DFT results

Calculations on tetragonal GdMn2AlAs in I4mm with DFT (PBEsol) yield a volume of 16.4 Å³/atom.

Calculations on cubic AgEuHfWO6 in F-43m with DFT (r2SCAN) (remark: doubtful) yield an average DOS within approximately ±0.2 eV of the Fermi level of 0.292 states/eV per atom and a spin polarization ratio near the Fermi energy of 12.64 %.